First-principles data

When rhombohedral S3 Sb2 (R-3m) is calculated with r2SCAN+D4, the computed least direct gap is 0.61 eV. Experimentally, S3 Sb2 (Pnma) has a smallest direct gap of 1.72 eV (single crystal, direct, optical absorption). We ran HSE06 on triclinic K1 Nb1 O3 (P-1) and found that its computed least direct gap is 5.14 eV. We ran HSE06 on tetragonal Ba2 Ge1 N2 (P4₂/mbc) and found that its computed least direct gap is 0.31 eV and its computed band gap with spin-orbit coupling is 0.28 eV. We ran HSE06 on rhombohedral Ba1 F6 Ta1 (R-3) and found that its computed least direct gap is 2.36 eV and its computed band gap with spin-orbit coupling is 2.24 eV. When RbFe(CO3)(SeO3) (R3) is calculated with r2SCAN+U+rVV10, the computed least direct gap is 2.33 eV. When TlNbO4 (P2/c) is calculated with PBE0, the computed least direct gap is 4.53 eV, the density is 7.88 g/cm³ and the energy above competing phases is -20 meV/atom. We ran HSE06 on cubic ordered InAs₀.₇₅P₀.₂₅ (P-43m) and found that its computed least direct gap is 0.65 eV. When LaPaO4 (Fd-3m) is calculated with HSE06, the computed least direct gap is 4.62 eV. We ran HSE06 on Cs2PbZnO4 (Pc) and found that its computed least direct gap is 2.52 eV. When rhombohedral Lu1 O6 Sc2 Y1 (R-3) is calculated with HSE06, the computed least direct gap is 6.37 eV. When monoclinic ordered BeSn₀.₅Si₀.₅As₂ (Pc) is calculated with HSE06, the computed least direct gap is 1.46 eV and the computed band gap with spin-orbit coupling is 0.97 eV. We ran HSE06 on rhombohedral B2 Li1 O6 Ta1 (R-3) and found that its computed least direct gap is 5.85 eV, its density is 5.07 g/cm³ and its energy above competing phases is 70 meV/atom.